At the DFT (PBE) level, FeCo3 in Pm-3m shows a net magnetization of 1.9 μ_B/atom.

At the GFN1-xTB (tight binding) level, WTi₃C₄ in R3̄m, No. 166 (-1% (0001) biaxial strain) shows an E(ε) − E(0) of 3.091 meV atom⁻¹ and an average in-plane stress (tensile positive) of -5.222 GPa.

According to r2SCAN+rVV10, Se in Pm3̄m, No. 221 has a density of states N(E) averaged over approximately E_F ± 0.2 eV of 0.468 states/eV per atom, an average band velocity magnitude at E_F of 16.52 10⁵ m/s and a relative total energy (P3221 phase taken as zero) of 206.8 meV atom⁻¹.

According to PBE+U, Rb₄MgMn₃F₁₂ in Im3̄m, No. 229 has a largest atomic spin magnetic moment of 4.670 Bohr magnetons.

According to r2SCAN meta-GGA, Zn3V2O8 in Cmce (+2.4% biaxial strain in the (100) plane) has a V/N of 11 Å³ per atom.

At the DFT (PBEsol) level, CaF₂ in Fm3̄m, No. 225 (-2.4% (001) biaxial strain) shows a static k value of 7. In experiments on unstrained CaF2 (Fm-3m), the static permittivity is 6.8 (at 100 kHz).

At the DFT (PBEsol) level, Li4TeSeO8 in Amm2 (-3% biaxial strain in the (001) plane) (remark: doubtful) shows a m_h* (harmonic average over directions) of 2.094 m_0.

At the MACE-MPA-0 (machine-learned potential) level, ordered InP₀.₅Sb₀.₅ in P3m1, No. 156 ((112̄0) in-plane biaxial strain of +1%, no out-of-plane cell relaxation) shows an E(ε) − E(0) of 2.194 meV atom⁻¹ and an average in-plane stress (tensile positive) of 1.106 GPa.